## Co2CuAl2 (R-3m), neutral V_Cu, 35-site supercell
PBEsol results
electronic density of states near the Fermi level (within about 0.4 eV): 1.003 states/eV per atom
spin polarization around the Fermi energy: -40.66 %
total magnetic moment per cell: 13.14 Bohr magnetons
highest spin moment of any atom: 1.099 Bohr magnetons

## Mn4Cr3Ru (Pmmm)
PBEsol results
remark: doubtful
electronic density of states near the Fermi level (within about 0.4 eV): 1.322 states/eV per atom
spin polarization around the Fermi energy: 9.32 %
maximum zone-centre vibrational frequency of the computational cell: 309.8 cm-1
highest spin moment of any atom: 2.036 Bohr magnetons

## CoAl3 (P4_2/mnm), (100) facet, t_film = 15.5 Å
HSE06 results
computed electronic band gap: 0.00 eV

## ordered Mg0.25Cd0.75S0.75Se0.25 (Cm)
PET-OMAD-S (machine-learned potential) results
polycrystalline shear modulus in the Voigt-Reuss-Hill approximation: 15.48 GPa
VRH-averaged elastic modulus E: 42.55 GPa
ν_VRH: 0.375
longitudinal wave velocity of the polycrystalline aggregate: 4.163 km s⁻¹
vt (polycrystal): 1.863 km s⁻¹
θD from elastic constants: 214.0 K

## LaPt2Ag3 (P6/mmm), Sr_La, 1 of 6 replaced
SCAN+rVV10 results
energy of substitution: 0.91 eV

## Rb2SrSn2Se4 (C2/m), (010) surface, 4.2 Å film
PBEsol results
IP: 4.51 eV

## MgHf2Pd9 (P4/mmm)
r²SCAN results
lattice parameter a: 3.971 Å
unit cell dimension c: 11.89 Å

## CdSbO2Cl (P2_1/m), (010) facet, t_film = 10.0 Å
PBEsol results
electron affinity (EA): 3.33 eV